DFT-PBEsol gives rhombohedral ordered In0.8Al0.2As (No. 160) an elastic constant C44 of 24.86 GPa, a Poisson's ratio (Hill average) of 0.291, a Vickers hardness (empirical estimate) of 4.250 GPa, a longitudinal speed of sound in a polycrystal of 4.255 km/s, a transverse speed of sound in a polycrystal of 2.309 km/s and an elastic Debye temperature of 255.4 K.

DFT-r2SCAN gives ScReNi4 (F-43m) a density of 10.24 g/cm³, a mean distance to the nearest neighbour of 2.509 Å, a lattice constant a of 6.712 Å and a mean distance from the Re site to its 16 nearest neighbours of 2.813 Å.

r²SCAN+rVV10 gives tetragonal tantalum niobium vanadium selenide TaNb6VSe4 (No. 107) (remark: doubtful: it includes the strain energy of another functional's geometry) an energy of mixing from TaNb3Se2 and Nb3VSe2 in the P4mm structure of 8.232 meV/atom.

DFT-PBEsol gives hexagonal lanthanum ruthenium phosphide LaRuP (No. 194) a lowest optical phonon at the zone centre (negative if imaginary) of 80.30 cm⁻¹.

DFT-PBEsol gives trigonal C2NZr3 (No. 164) a phonon-limited resistivity at 300 K of 11.6 μΩ cm.

DFT-HSE06 gives monoclinic hafnium zirconium nitride HfZr2N (No. 5) (under uniaxial strain of -0.5% in the [100] direction) a volume of 17.9 Å³/atom.

SevenNet-0 (machine-learned potential) gives tetragonal barium vanadium nickel phosphide BaVNiP2 (No. 119) (+1.6% biaxial (110) strain at constant perpendicular cell length) an energy relative to the unstrained cell of 5.536 meV/atom and a mean in-plane stress, positive in tension of 2.716 GPa.

DFT-r2SCAN gives Ag2HgGeSe4 (I-4) (remark: doubtful: the gap is so narrow that the bands may be inverted) a mean electron mass of 0.04 m_e.

DFT-HSE06 predicts that tetragonal cadmium mercury zinc selenide CdHgZn2Se4 (No. 82) has a calculated band gap of 1.36 eV.

PET-MAD-S 1.6 (machine-learned potential) gives CsBeAs (C2/m) a bulk modulus of 25 GPa.

DFT-r2SCAN gives tetragonal W-Ru-Ni compound WRu2Ni (No. 123) an energy of formation of -0.03 eV/atom.

DFT (LDA) gives tetragonal titanium sulfide TiS2 (No. 136) (external pressure of 4 GPa) (remark: without LO-TO splitting) a top optical phonon of 445 cm-1.

DFT-PBEsol predicts that tetragonal potassium niobium oxide K3NbO4 (No. 139) has a lowest optical phonon at the zone centre (negative if imaginary) of -510.6 cm⁻¹.

MACE-MPA-0 (machine-learned potential) gives Ag2ZnGeTe4 (I-4) (+3.6% shear strain between [100] and [001]) an energy relative to the unstrained cell of 2.287 meV/atom and a shear stress of 0.639 GPa.

PET-OMAD-S (machine-learned potential) gives tetragonal yttrium scandium indium nitride Y2ScInN4 (No. 139) (remark: without LO-TO splitting) a top optical phonon of 523 cm-1.

DFT-PBEsol predicts that rhombohedral cesium gold hydride CsAuH2 (No. 166) (remark: doubtful: it relaxed to a cell whose proportions differ from the given one's by over 8%) has an elastic Debye temperature of 61.51 K.